Computed values

formula, space group, case, method, remark, transverse orbital magnetoresistance Δρ/ρ at Bλ = 100 T nm (averaged over three axes) [%], transverse orbital magnetoresistance Δρ/ρ at Bλ = 1000 T nm (averaged over three axes) [%], "orbital magnetoresistance with field parallel to current (average of three axes, B times mean free path = 100 T nm) [%]", "orbital magnetoresistance with field parallel to current (average of three axes, B times mean free path = 1000 T nm) [%]"
Zr₅Sn₃C, P6₃/mcm, DFT-r2SCAN optimised crystal structure, PBEsol + Boltzmann transport with a constant mean free path, not checked against measurements, 2.9, 63, 1.6, 23
NbSn₂, Fddd, "relaxed using the r2SCAN functional, a the shortest axis and c the longest", r²SCAN + spin-orbit coupling + Boltzmann transport with a constant mean free path, not checked against measurements, 3.9, 91, 1.5, 25
hexagonal palladium monotelluride, -, DFT-r2SCAN optimised crystal structure, PBEsol + Boltzmann transport with a constant mean free path, not checked against measurements, 2.5, 47, 1.4, 22
Hf₃Al₃C₅, P6₃/mmc, DFT-r2SCAN optimised crystal structure, LAK + Boltzmann transport with a constant mean free path, not checked against measurements, 0.75, 45, 0.016, 0.60